Computed values

wurtzite AlN (P63mc), -0.5% strain applied along the [0001] axis by GGA-PBEsol => hole mass (harmonic mean over directions) 0.655 m_e, energy relative to the unstrained cell 0.266 meV/atom, uniaxial stress, positive in tension -1.538 GPa
Mo2S3Te (Imm2), +2.25% biaxial strain in the (010) plane, other dimensions held by PBE+D3(BJ) (remark: doubtful: the gap is so narrow that the bands may be inverted) => hole mass (harmonic mean over directions) 0.998 m_e
willemite-II Si3N4, ε = +2.4% along [111], all other strain components zero by GGA-PBE (remark: doubtful) => hole mass (harmonic mean over directions) 1.338 m_e, energy relative to the unstrained cell 8.814 meV/atom
rhombohedral CdSnO3 by RPBE => hole mass (harmonic mean over directions) 2.643 m_e
WMoO6, two-dimensional structure, biaxially strained in plane by +1.6% by GGA-PBEsol => hole mass (harmonic mean over directions) 1.222 m_e, energy relative to the unstrained cell 5.122 meV/atom, mean in-plane stress, positive in tension 2.970 N/m
rhombohedral Pb4CdSeTe4 (R3m) by GGA-PBE => hole mass (harmonic mean over directions) 0.335 m_e
rhombohedral InGaAl2O6 (R3), ε_biax = -0.5% in the (0001) plane by GGA-PBE => hole mass (harmonic mean over directions) 1.758 m_e, energy relative to the unstrained cell 0.835 meV/atom, mean in-plane stress, positive in tension -2.345 GPa
Pb3HfTi2O9 (Cm) by GGA-PBEsol => hole mass (harmonic mean over directions) 0.520 m_e
monoclinic Sn2S3Se (Cm) by PBE+D3(BJ) => hole mass (harmonic mean over directions) 0.905 m_e
LiLaHfTiO6 (F-43m), at 5 GPa by GGA-PBE (remark: doubtful) => hole mass (harmonic mean over directions) 1.438 m_e
CdZnSe2 (P3m1), +4.5% shear strain between [1-100] and [0001] by GGA-PBEsol (remark: doubtful: the differences between the cells may be largely numerical noise or rounding) => hole mass (harmonic mean over directions) 0.199 m_e
MoS2, sheet by GFN1-xTB (tight binding) => hole mass (harmonic mean over directions) 1.137 m_e